Calculated properties

CaMgTe2Mo2O12 (P-4) / rev-vdW-DF2 / calculated band gap E_g 3.01 eV
Sc5Sb4Bi (Immm), neutral Sc vacancy (site 2 of 3), 30-atom cell / DFT (PBEsol) / mean density of states in a window of roughly ±0.4 eV centred on E_F 0.355 states/eV per atom
Cu-Zn-Al compound Cu2ZnAl2 (P2/c, no. 13), substitutional Ga on the Zn site (Ga_Zn), substituted fraction x = 1/6 / r2SCAN meta-GGA / cell parameter a 4.087 Å / b-axis length 8.611 Å / c-axis length 5.785 Å / doped-site bond distance d_avg, averaged over the 12 nearest neighbours 2.715 Å / change in average atomic volume 0.239 %
Ca2PtAl3 (R-3m) / HSE06 hybrid DFT / mean density of states in a window of roughly ±0.4 eV centred on E_F 0.363 states/eV per atom / Hill-averaged shear modulus G_H 55.02 GPa / Hill-averaged Young's modulus 134.0 GPa / second-order elastic constant C11 149.4 GPa / second-order elastic constant C12 41.42 GPa / second-order elastic constant C13 41.43 GPa
V2O3F3 (P1, no. 1), substitutional Mo on the vanadium site (Mo_V) (site 1 of 4), substituted fraction x = 1/12 / HSE03 / calculated gap between the highest occupied and lowest unoccupied levels 2.506 eV / total spin magnetic moment of the cell 7 μ_B / largest single-site spin moment (m_max) 0.807 μ_B
ordered Rb2AlIn0.5Ga1.5 (Cm, no. 8) / r2SCAN meta-GGA (remark: doubtful: the gap is so narrow that the bands may be inverted) / harmonic mean of the directional hole effective masses 1.061 mₑ
Rh-Ni compound Rh3Ni (I4/mmm, no. 139), neutral missing Rh atom (v_Rh) (site 1 of 2), 32-site supercell / HSE06 hybrid DFT (remark: doubtful) / total spin magnetic moment of the cell 21.14 μ_B
sodium thallium cadmium telluride (NaTlCdTe2) (C2/m, no. 12), neutral interstitial Li atom (Li_i), 30-site supercell / r2SCAN meta-GGA / greatest distance moved by any host atom 0.189 Å
half-Heusler NbIrGe, neutral missing Ge atom (v_Ge), 48-site supercell / DD-r²SCANH / calculated largest gap near E_F 0.209 eV / total spin magnetic moment of the cell 2 μ_B / largest single-site spin moment (m_max) 0.109 μ_B
BaLaAu2Zn2 (P-3m1), Al substituting for Zn, 1 in 8 / r²SCAN+SOC / energy of substitution -0.07 eV
Ga8NAs7 (R3, no. 146) / r2SCAN meta-GGA / cell parameter a 9.578 Å / c-axis length 11.83 Å
iron fluoride (FeF2) (Pbcn, no. 60), (010) surface, film thickness 11.5 Å / HSE06 hybrid DFT (remark: not the ground state) / magnetic moment per atom 1.33 Bohr magnetons per atom
Sc3Ru2Ni (P4/mmm) / vdW-DF-cx (remark: doubtful: it includes the strain energy of another functional's geometry) / formation energy per atom -0.57 eV per atom
Sr-Y-Rh compound SrY4Rh5 (P4/mmm, no. 123) / HSE06 hybrid DFT / calculated band gap E_g 0.00 eV
TaNbWVS8 (Pmm2, no. 25) / SOGGA (remark: doubtful) / magnetic moment per atom 0.12 Bohr magnetons per atom
CsClF2 (C2/m), (100) surface, 12.5 Å film / r2SCAN meta-GGA / mean NN distance 2.139 Å / separation of the film's two opposite outermost atomic planes 10.51 Å / min. internuclear distance 1.841 Å
SiN2 (Pa-3), Mo substituting for Si, 1 in 16 / r2SCAN meta-GGA / total spin magnetic moment of the cell 2 μ_B / largest single-site spin moment (m_max) 1.268 μ_B
magnesium mercury telluride (MgHg2Te3) (Cc, no. 9) / PET-OMat-S+D3(BJ) (machine-learned potential) / formation energy per atom -0.32 eV per atom
hafnium vanadium fluoride (HfVF6) (Fm-3m, no. 225), substitutional Ti on the vanadium site (Ti_V), substituted fraction x = 1/4 / DD-PBE0 (remark: doubtful) / largest single-site spin moment (m_max) 2.732 μ_B
PdTe (R-3m), neutral Te vacancy, 28-atom cell / vdW-DF-cx / mean density of states in a window of roughly ±0.4 eV centred on E_F 0.534 states/eV per atom
lanthanum palladium platinum germanide (La3PdPtGe2) (C2/c, no. 15) / HSE06 hybrid DFT / formation energy per atom -1.04 eV per atom
C40 TaSi2(11-20) slab, film thickness 7.9 Å / HSE06 hybrid DFT (remark: doubtful: it includes the strain energy of another functional's geometry) / surface energy per unit area 2.46 J/m²
Pt-Al compound Pt2Al3 (P-3m1, no. 164) / HSE12s / mean density of states in a window of roughly ±0.4 eV centred on E_F 0.163 states/eV per atom
NiAl3 (Pnma), Cd substituting for Al (3-fold site), 1 in 24 / DFT (PBEsol) / energy of substitution 0.93 eV